CaCrTi(PO<sub>4</sub>)<sub>3</sub> (R3c, rhombohedral) was studied in HSE06, where its calculated least direct gap equals 3.94 eV.
Within HSE06, C<sub>14</sub>H<sub>11</sub>ClN<sub>4</sub>O<sub>2</sub>S (P-1, triclinic) is found to have a calculated least direct gap of 2.97 eV and a calculated band gap with spin-orbit coupling of 2.95 eV.